Calculated properties

rev-vdW-DF2 run on PbGe3STe2Se (space group Pm) (remark: doubtful) finished: β (conventional cell) = 90.76 degrees